[DFT-PBEsol] tetragonal SbGaO2Se (P4mm), (001) in-plane biaxial strain of +1.5%: median energy of the optical transitions = 4.134 eV, energy relative to the unstrained cell = 5.106 meV/atom, mean in-plane stress, positive in tension = 3.376 GPa
[SCAN+rVV10] trigonal BSe (P-3m1): median energy of the optical transitions = 6.479 eV
[LAK] rhombohedral Ga3Al2P4Sb (R3m), (11-20) in-plane biaxial strain of -2.25%: median energy of the optical transitions = 5.000 eV, energy relative to the unstrained cell = 12.66 meV/atom, mean in-plane stress, positive in tension = -4.180 GPa
[TM] α-SrAl2O4, (010) in-plane biaxial strain of -1.5%, no out-of-plane cell relaxation: median energy of the optical transitions = 10.80 eV
[Hartree-Fock] rhombohedral CaPO3 (R-3): median energy of the optical transitions = 17.19 eV
[DFT-PBEsol] chalcopyrite AgAlSe2 (I-42d), -1% uniaxial strain along [001]: median energy of the optical transitions = 4.921 eV, energy relative to the unstrained cell = 0.229 meV/atom, uniaxial stress, positive in tension = -0.289 GPa
[DFT-r2SCAN] tetragonal lithium zirconium sulfide Li4ZrS4 (I-42m): median energy of the optical transitions = 6.321 eV
[DFT-r2SCAN] rhombohedral cadmium scandium tin oxide CdSc2SnO6 (R3), uniaxially strained by +1% along [0001], zero transverse strain: median energy of the optical transitions = 8.222 eV, energy relative to the unstrained cell = 0.717 meV/atom, uniaxial stress, positive in tension = 2.309 GPa